With HSE06 on r²SCAN geometries, we obtain for an O atom (bonded to 3 Ga at 1.91 to 1.93 Å) in amorphous-phase Ga2O3 (quenched structure 4, no defects) (remark: such values missed their lab check; a learned potential made the glass) a ¹⁷O quadrupolar coupling constant C_Q of 3.75 MHz.
With r²SCAN+rVV10, we obtain for the layered Ruddlesden-Popper perovskite Sr2SnO4 (unstressed P42/ncm structure) (remark: not checked against measurements) an O character of the VBM of 0.96, a proportion of the conduction band edge derived from oxygen states of 0.45, a proportion of the conduction band edge derived from tin states of 0.36 and a proportion of the conduction band edge derived from strontium states of 0.20.
With HSE06 hybrid DFT, we obtain for an O vacancy near the interface of amorphous HfO2 on amorphous InGa3Zn2O8 (2.5 Å into the amorphous InGa3Zn2O8 from interface 1, at a site bonded to 2 Ga + 1 In) (remark: one site in one model; a metastable level; the glass itself may hold the carrier; not converged with the cell's size; this method missed its lab check) an E(+1/0) − EV, with EV of amorphous InGa3Zn2O8 of 2.32 eV, a depth of the (+1/0) defect level below the conduction band edge of amorphous InGa3Zn2O8 of 0.54 eV, an E(+1/0) − EV, with EV of amorphous HfO2 of 1.84 eV and a depth of the (+1/0) defect level below the conduction band edge of amorphous HfO2 of 3.72 eV.
With rev-vdW-DF2, we obtain for gaseous Ti(C10H19BN)Cl3 (from the crystal with space group P21/c, 4 formula units per primitive cell) a net dipole moment of 5.54 D, an average length of the Ti–Cl bonds of 2.237 Å, an average length of the Ti–B bonds of 2.528 Å, an average length of the Ti–C bonds of 2.351 Å and an average length of the Ti–N bonds of 2.350 Å.
Calculations on the reaction Zn(Me-amd)(C2H5)* → Zn(C2H5)* + Me-amd* on Cu(111) (Me-amd: N,N'-dimethylacetamidinate) with harmonic transition-state theory on RPBE//rev-vdW-DF2 (remark: no saddle, as the path falls straight to the products; a reactant or product has no intact minimum) yield a log10 of the reverse reaction rate per site in s⁻¹ at unit coverages and 300 °C of 8.7.
Calculations on an O atom (of a hydroxyl; neighbours Ga at 1.84 Å (which has 4 O), Zn at 2.14 Å (5 O), In at 2.28 Å (4 O); H at 1.026 Å; 1.03 Å from the defect) at interstitial H (charge -1; as a hydroxyl; nearest metals Ga at 2.4 Å, Ga at 2.6 Å, Zn at 2.6 Å, In at 2.7 Å and In at 2.8 Å) in amorphous In-Ga-Zn oxide (In:Ga:Zn = 5:1:3) with LAK on r²SCAN geometries (remark: such values missed their lab check; a learned potential made the glass; it may ionize in a larger cell; metals trap two of the electrons, and in HSE06 such forms are almost never as stable as charge +1; includes a lasting rearrangement of the glass) yield a ¹⁷O quadrupolar coupling constant C_Q of -4.60 MHz and an asymmetry parameter η of the electric field gradient tensor of 0.40.
Calculations on dissociative electron capture by gaseous CF2I to give CFI + F⁻ with CCSD(T)//ωB97X-D3(BJ) (remark: not checked against measurements) yield a thermodynamic threshold energy at 0 K of 0.71 eV.
Calculations on Sc3TlB [Pm-3m] (r2SCAN structure) with HSE06 + Boltzmann transport with a constant relaxation time (remark: the same calculation in r2SCAN missed its lab check on Hall coefficients for a constant mean free path) yield an ordinary low-field Hall coefficient RH at 295 K (negative for electrons) of 8.85 ×10⁻¹⁰ m³/C.
Calculations on a (001)-oriented LaNiO3/P4mm-KNbO3/LaNiO3 heterostructure with NiO2-terminated electrodes under short-circuit boundary conditions (17-cation-layer film, KO termination, LaNiO3 (cubic perovskite) strained to the film lattice, abrupt monodomain model) with LDA on r²SCAN+rVV10 geometries (remark: not checked against measurements; sensitive to spin; carriers spilled into the film in r2SCAN+rVV10, so barriers and fields reflect a pinned band edge, not the interface) yield an out-of-plane internal field E_int in the film (positive if parallel to the polarization) of -1.8 MV/cm.
Calculations on a W atom (bonded to 6 F, and to Ru of the surface) of intact adsorbed WF6 on bare RuAl(110) (coverage 1.00 per nm²) with RPBE ΔSCF on r²SCAN+rVV10 geometries (remark: its lab check passed, but had no case like this; partly dissociated, with a bond stretched by over 18%; its calibration, in a metal, may not carry over; at best metastable, as a reacted form is lower; less sure for a transition metal in a compound) yield a W 4f7/2 binding energy (referenced to the Fermi level, calibrated to one measured line) of 33.88 eV.
Calculations on the dissociative (e,2e) reaction of gas-phase NbI yielding Nb⁺ and atomic I with CCSD(T)//ωB97X-D3(BJ) (remark: not checked against measurements; includes a large, rough spin-orbit shift; an atom's spin-orbit lowering may be too small) yield a thermodynamic threshold energy at 0 K of 9.92 eV.
Calculations on wurtzite ZnO with 50% Mg on the cation sublattice (no applied stress, one quasirandom Zn24Mg24O48 supercell, single-domain homogeneous reversal by way of the h-BN-type structure) with DFT (PBEsol) yield a spontaneous polarization Ps (half the switched charge along c) of 80.6 μC/cm2.